r²SCAN+U predicts that monoclinic RbTl2MoF6 (P21/c, No. 14) has a 4d orbital population per Mo atom (occupied states) of 3.9, a DOS-weighted average of E − E_VBM over occupied Mo 4d states of -2.37 eV, a 2p orbital population per F atom (occupied states) of 5.6 and a DOS-weighted average of E − E_VBM over occupied F 2p states of -4.17 eV.

DFT (r2SCAN) predicts that orthorhombic V2CuGa (Pmmm, No. 47) has a reflectivity (450 nm) of 58 %, a reflectivity (550 nm) of 55 %, a reflectivity (633 nm) of 53 % and a reflectivity (650 nm) of 53 %.